Simulation summary

Formula	System	Method	Remark	Result
oxygen vacancy with 2 incorporated hydrogen atoms near the interface of amorphous SiO2 on amorphous InGaZnO4	0.3 Å from interface 1 on the amorphous SiO2 side	hybrid DFT (HSE06)	one site in one model	net spin magnetic moment in charge state +1 1 Bohr magnetons; peak single-atom spin from Hirshfeld population analysis, on O, in the +1 charge state 0.60 Bohr magnetons
an O vacancy with added 2 F near the interface of amorphous Al2O3 on amorphous In3GaZn2O8	5.2 Å into the amorphous Al2O3 from interface 1	hybrid DFT (HSE06)	one site in one model	net spin magnetic moment in charge state 0 0.00 Bohr magnetons
an adatom of Ag on free-standing monolayer 2H-MoS2	-	hybrid DFT (HSE06)	such sites, shapes and spins missed their lab check	μ_spin, net, at charge +1 0.0 Bohr magnetons; minimum Ag–S distance for defect charge +1 2.68 angstrom; height of the Ag atom above the outermost atomic plane (q = +1) 1.97 angstrom; Ag Bader charge, charge state +1 0.64 e; μ_spin, net, at charge 0 1 Bohr magnetons; minimum Ag–S distance for defect charge 0 2.80 angstrom
pristine free-standing h-BN monolayer with one Cl atom on its surface	in its as-landed position	rev-vdW-DF2 on r2SCAN+rVV10 geometries	-	total spin moment Ms 1 Bohr magnetons
O vacancy with 2 added H atoms near the amorphous Al2O3/bixbyite In2O3(001) interface	0.1 Å from interface 1 on the amorphous Al2O3 side	hybrid DFT (HSE06)	one site in one model; the passivant doesn't stay bonded at the defect	net spin magnetic moment in charge state +3 1 Bohr magnetons; peak single-atom spin from Hirshfeld population analysis, on In, in the +3 charge state 0.37 Bohr magnetons
Si vacancy near the interface of SiO2 on 4H-SiC(11-20)	in 4H-SiC, d = 6.8 Å from interface 2, site CN = 4 (C)	hybrid DFT (HSE06)	one site in one model; the defect moves or rebonds away from this site	net spin magnetic moment in charge state +1 1 Bohr magnetons; nearest C–C spacing across the vacancy for q = +1 1.56 angstrom; peak single-atom spin from Hirshfeld population analysis, on C, in the +1 charge state 0.47 Bohr magnetons
regular Si-Si bond with added NH near the interface of SiO2 on Si(001) (model 2)	Si side of interface 1, d = 1.9 Å	hybrid DFT (HSE06)	one site in one model	net spin magnetic moment in charge state 0 0.00 Bohr magnetons
O vacancy near the interface of SiO2 on the polar faces of GaN	4.8 Å from the N-face GaN (000-1) interface (interface 2) into the amorphous SiO2, bonded to 2 Si	hybrid DFT (HSE06)	one site in one model	net spin magnetic moment in charge state +2 0.00 Bohr magnetons; nearest Si–Si spacing across the vacancy for q = +2 4.12 angstrom
SiO2 on Si0.75Ge0.25(110) strained to Si	Si dangling bond (backed by three Si, a centre of the Pb family) near the interface, 0.8 Å into the Si0.75Ge0.25 from interface 2	hybrid DFT (HSE06)	one site in one model	net spin magnetic moment in charge state 0 1 Bohr magnetons; nearest-neighbour distance of the Si atom (Si–Si), q = 0 2.323 angstrom; intrinsic atomic orbital (IAO) partial charge of Si in charge state 0 -0.09 e; peak single-atom spin from Hirshfeld population analysis, on Si, in the 0 charge state 0.55 Bohr magnetons
O vacancy with added F near the amorphous HfO2/amorphous InGaZn4O7 interface	2.7 Å from interface 1 on the amorphous InGaZn4O7 side	hybrid DFT (HSE06)	one site in one model	net spin magnetic moment in charge state +1 0.00 Bohr magnetons; nearest-neighbour distance of the F atom (F–Zn), q = +1 2.037 angstrom; intrinsic atomic orbital (IAO) partial charge of F in charge state +1 -0.76 e
Ge vacancy near the pseudomorphic Si0.75Ge0.25/Si(001) interface	0.7 Å inside the Si0.75Ge0.25 layer from interface no. 1, 4-fold Si coordination	hybrid DFT (HSE06)	one site in one model	net spin magnetic moment in charge state +1 1 Bohr magnetons; nearest Si–Si spacing across the vacancy for q = +1 2.94 angstrom; peak single-atom spin from Hirshfeld population analysis, on Si, in the +1 charge state 0.40 Bohr magnetons
Se-site F in free-standing 1T-PtSe2 single layer	-	hybrid DFT (HSE06)	may be a broken-symmetry spin state; such sites, shapes and spins missed their lab check	μ_spin, net, at charge -1 0.0 Bohr magnetons
vacant O site near the interface of (001)-oriented monoclinic HfO2 on amorphous SiO2	site 1.7 Å inside monoclinic HfO2, counted from interface 2, coordinated to 3 Hf	hybrid DFT (HSE06)	one site in one model	net spin magnetic moment in charge state +1 1 Bohr magnetons; nearest Hf–Hf spacing across the vacancy for q = +1 3.61 angstrom; peak single-atom spin from Hirshfeld population analysis, on Hf, in the +1 charge state 0.29 Bohr magnetons
Sb adatom defect in free-standing monolayer MoSe2 (2H phase)	-	hybrid DFT (HSE06)	such sites, shapes and spins missed their lab check	μ_spin, net, at charge +1 2 Bohr magnetons; minimum Sb–Se distance for defect charge +1 2.60 angstrom; height of the Sb atom above the outermost atomic plane (q = +1) 2.52 angstrom; Sb Bader charge, charge state +1 0.54 e; μ_spin, net, at charge 0 3 Bohr magnetons; minimum Sb–Se distance for defect charge 0 3.90 angstrom
an O vacancy with added N near the interface of amorphous HfO2 on amorphous InGa3Zn2O8	2.0 Å into the amorphous HfO2 from interface 1	hybrid DFT (HSE06)	one site in one model	net spin magnetic moment in charge state 0 1 Bohr magnetons; nearest-neighbour distance of the N atom (N–Zn), q = 0 2.055 angstrom; intrinsic atomic orbital (IAO) partial charge of N in charge state 0 -0.82 e; peak single-atom spin from Hirshfeld population analysis, on N, in the 0 charge state 0.62 Bohr magnetons
O vacancy near the amorphous HfO2/amorphous In3GaZn2O8 interface	z = 2.8 Å into a-In3GaZn2O8 (z = 0 at interface 2), bonding neighbors: 3 In, 1 Zn	hybrid DFT (HSE06)	one site in one model	net spin magnetic moment in charge state +1 1 Bohr magnetons; nearest In–In spacing across the vacancy for q = +1 3.19 angstrom; peak single-atom spin from Hirshfeld population analysis, on In, in the +1 charge state 0.25 Bohr magnetons
Si dangling bond (backed by two Ge and one Si) with added S near the interface of HfO2/SiO2 on Si0.75Ge0.25(001) strained to Si	0.6 Å into Si0.75Ge0.25 from interface 4, the lower-side (001) Si0.75Ge0.25–SiO2 interface	hybrid DFT (HSE06)	one site in one model; the passivant also bonds to other atoms	net spin magnetic moment in charge state -1 0.00 Bohr magnetons; nearest-neighbour distance of the S atom (S–Si), q = -1 2.11 angstrom; intrinsic atomic orbital (IAO) partial charge of S in charge state -1 -0.41 e
O vacancy near the o-Hf0.5Zr0.5O2(100)/a-SiO2 interface	o-Hf0.5Zr0.5O2, 4.5 Å from interface 2, 1×Hf + 2×Zr coordination	hybrid DFT (HSE06)	one site in one model	net spin magnetic moment in charge state +1 1 Bohr magnetons; shortest Hf-Zr distance across the vacancy in charge state +1 3.61 angstrom; peak single-atom spin from Hirshfeld population analysis, on Zr, in the +1 charge state 0.29 Bohr magnetons
Mg_i in amorphous Si2N2O	q = 0, cell-to-cell mean	DFT (r2SCAN)	a learned potential made the glass; the guest binds to a flaw of the glass in some cells	net spin moment at the initial site of the migration path 0 Bohr magnetons; distance between Mg and the closest neighboring atom in the initial configuration for migration 1.90 angstrom; lattice strain energy of the amorphous network before the migration jump 6.35 eV
(Zr_MoV_Te) pair in suspended monolayer 2H-MoTe2	-	hybrid DFT (HSE06)	may be a broken-symmetry spin state; such sites, shapes and spins missed their lab check	μ_spin, net, at charge -2 0.0 Bohr magnetons
interstitial H near the interface of Al2O3 on 4H-SiC(0001)	3.7 Å into the amorphous Al2O3 from interface 1, the Si face, (0001), of 4H-SiC against Al2O3, bonded to 1 O at charge +1, bonded to 2 Al at charge -1	hybrid DFT (HSE06)	one site in one model; its depth differs with its charge	net spin magnetic moment in charge state -1 0.00 Bohr magnetons; nearest-neighbour distance of the H atom (H–Al), q = -1 1.706 angstrom; intrinsic atomic orbital (IAO) partial charge of H in charge state -1 -0.28 e
V_N defect in the interface region of Al2O3 on GaN(0001)	d = 6.2 Å from interface 2 into GaN, (000-1) N-face of GaN abutting Al2O3, NN: 4 Ga	hybrid DFT (HSE06)	one site in one model	net spin magnetic moment in charge state 0 1 Bohr magnetons; nearest Ga–Ga spacing across the vacancy for q = 0 2.88 angstrom; peak single-atom spin from Hirshfeld population analysis, on Ga, in the 0 charge state 0.16 Bohr magnetons
O vacancy with added H near the amorphous HfO2/amorphous InGaZnO4 interface	2.4 Å from interface 1 on the amorphous InGaZnO4 side	hybrid DFT (HSE06)	one site in one model; the passivant doesn't stay bonded at the defect; its depth differs with its charge	net spin magnetic moment in charge state +3 0.00 Bohr magnetons; nearest-neighbour distance of the H atom (H–O), q = +3 0.974 angstrom; intrinsic atomic orbital (IAO) partial charge of H in charge state +3 0.39 e
near-interface N dangling bond back-bonded to three Al atoms in Al2O3/Al0.25Ga0.75N(0001)	Al2O3/Al0.25Ga0.75N interface 2, nitrogen-polar (000-1) orientation of the Al0.25Ga0.75N, 1.3 Å into the Al0.25Ga0.75N	hybrid DFT (HSE06)	one site in one model	net spin magnetic moment in charge state 0 1 Bohr magnetons; nearest-neighbour distance of the N atom (N–Al), q = 0 1.903 angstrom; intrinsic atomic orbital (IAO) partial charge of N in charge state 0 -0.73 e; peak single-atom spin from Hirshfeld population analysis, on N, in the 0 charge state 0.73 Bohr magnetons
free-standing 2H-WSe2 ML with Cr at one W site and an H atom adsorbed beside it	-	hybrid DFT (HSE06)	the same atoms are lower as another defect; the spin is unsure; may be a broken-symmetry spin state; such sites, shapes and spins missed their lab check	μ_spin, net, at charge +1 0.0 Bohr magnetons
Ga DB (As_2O back-bonded) near Al2O3/In0.5Ga0.5As(001) with cation termination	in In0.5Ga0.5As, 0.3 Å from the lower cation-terminated In0.5Ga0.5As(001)/Al2O3 interface (no. 2)	hybrid DFT (HSE06)	one site in one model; its depth differs with its charge	net spin magnetic moment in charge state -1 0.00 Bohr magnetons; nearest-neighbour distance of the Ga atom (Ga–O), q = -1 1.917 angstrom; intrinsic atomic orbital (IAO) partial charge of Ga in charge state -1 0.44 e
near-interface N dangling bond back-bonded to three Ga atoms in HfO2/GaN(0001)	HfO2/GaN interface 2, nitrogen-polar (000-1) orientation of the GaN, 1.2 Å into the GaN	hybrid DFT (HSE06)	one site in one model	net spin magnetic moment in charge state 0 1 Bohr magnetons; nearest-neighbour distance of the N atom (N–Ga), q = 0 1.936 angstrom; intrinsic atomic orbital (IAO) partial charge of N in charge state 0 -0.60 e; peak single-atom spin from Hirshfeld population analysis, on N, in the 0 charge state 0.73 Bohr magnetons
oxygen vacancy with 2 incorporated hydrogen atoms near the interface of amorphous Al2O3 on amorphous InGa3Zn2O8	4.9 Å from interface 1 on the amorphous InGa3Zn2O8 side	hybrid DFT (HSE06)	one site in one model; the passivant doesn't stay bonded at the defect	net spin magnetic moment in charge state +2 0.00 Bohr magnetons